{"formula": "pyrite-type silicon dioxide", "xc": "r2SCAN", "computed band gap [eV]": 5.35, "observed": "SiO2 (amorphous): band gap = 8.8 eV (photoconductivity threshold taken as the gap)"}
{"formula": "ZrPtS4", "sg": "P2/m", "xc": "r²SCAN+D3(BJ)-ATM", "computed band gap [eV]": 0.94}
{"formula": "monoclinic ordered GaSe0.875S0.125", "sg": "Cm", "xc": "HSE06@PBE", "computed band gap [eV]": 1.57}
{"formula": "CdZnTe2", "sg": "I-42d", "xc": "PBEsol", "computed band gap [eV]": 0.93}